DFT results

formula & symmetry & functional & result \\
\hline
rhombohedral Ga$_7$PAs$_6$ & R3 & PBE0 & theoretical direct gap E$_g$,dir 2.276 eV \\
monoclinic SnSi$_7$C$_8$ & Cm & r2SCAN meta-GGA & minimum distance from Sn to its nearest neighbors 2.061 Å; longest Sn bond length in the first coordination shell 2.134 Å \\